Simulation summary

With r²SCAN, we obtain for BaCa2Al9 (R-3m) a shear modulus of 34.4 GPa, a Young's modulus of 86.5 GPa, a Poisson ratio of 0.26, a density of 2.98 g/cm³, a hydrostatic bulk modulus of 59.4 GPa and a universal anisotropy index of 0.22.
Calculations on Ba3SrRu2O9 (C2/c) with r²SCAN yield a shear modulus of 31.8 GPa, a Young's modulus of 85.9 GPa, a Poisson ratio of 0.35, a density of 6.02 g/cm³, a hydrostatic bulk modulus of 95.0 GPa and a universal anisotropy index of 0.89.
Calculations on HoNiGa (Pnma) with r²SCAN yield a shear modulus of 29.3 GPa, a Young's modulus of 80.1 GPa, a Poisson ratio of 0.37, a density of 9.34 g/cm³, a hydrostatic bulk modulus of 101 GPa and a universal anisotropy index of 1.5.
Calculations on Ca2Rh2Ga3Sn (Cm) with r²SCAN yield a shear modulus of 33.4 GPa, a Young's modulus of 85.8 GPa, a Poisson ratio of 0.28, a density of 6.44 g/cm³, a hydrostatic bulk modulus of 61.0 GPa and a universal anisotropy index of 1.1.
Calculations on PrFe4Sb12 (Im-3) with r²SCAN yield a shear modulus of 60.4 GPa, a Young's modulus of 143 GPa, a Poisson ratio of 0.19, a density of 7.84 g/cm³, a hydrostatic bulk modulus of 76.1 GPa and a universal anisotropy index of 0.26.
Calculations on LaPdGeSi2 (I4mm) with r²SCAN yield a shear modulus of 51.1 GPa, a Young's modulus of 132 GPa, a Poisson ratio of 0.29, a density of 6.51 g/cm³, a hydrostatic bulk modulus of 105 GPa and a universal anisotropy index of 0.08.
With r²SCAN, we obtain for Na3Ca3GaP4 (P63mc) a shear modulus of 26.3 GPa, a Young's modulus of 65.9 GPa, a Poisson ratio of 0.26, a density of 2.50 g/cm³, a hydrostatic bulk modulus of 44.9 GPa and a universal anisotropy index of 0.10. Measurements on Na3Ca3GaP4 (phase not stated) find a density of 2.48 g/cm³ (200 K, hexagonal, X-ray density).
Calculations on Y3Mg3Cu2Au (P-62m) with r²SCAN yield a shear modulus of 22.7 GPa, a Young's modulus of 61.1 GPa, a Poisson ratio of 0.35, a density of 5.60 g/cm³, a hydrostatic bulk modulus of 66.8 GPa and a universal anisotropy index of 1.1.
With r²SCAN, we obtain for CsAlF4 (P-62m) a shear modulus of 24.3 GPa, a Young's modulus of 60.4 GPa, a Poisson ratio of 0.24, a density of 4.07 g/cm³, a hydrostatic bulk modulus of 36.3 GPa and a universal anisotropy index of 0.85.
Calculations on HfAu9 (C2/m) with r²SCAN yield a shear modulus of 29.2 GPa, a Young's modulus of 82.4 GPa, a Poisson ratio of 0.41, a density of 18.3 g/cm³, a hydrostatic bulk modulus of 155 GPa and a universal anisotropy index of 0.85.
Calculations on MoCrGaC (P-6m2) with r²SCAN yield a shear modulus of 105 GPa, a Young's modulus of 263 GPa, a Poisson ratio of 0.26, a density of 7.62 g/cm³, a hydrostatic bulk modulus of 180 GPa and a universal anisotropy index of 0.03.
Calculations on Hf4C3P (R-3m) with r²SCAN yield a shear modulus of 162 GPa, a Young's modulus of 388 GPa, a Poisson ratio of 0.20, a density of 11.8 g/cm³, a hydrostatic bulk modulus of 214 GPa and a universal anisotropy index of 0.06.